Simulation summary

BaSF(110) (C2/m), Ba termination above F by r2SCAN => surface energy per unit area 0.45 J m⁻²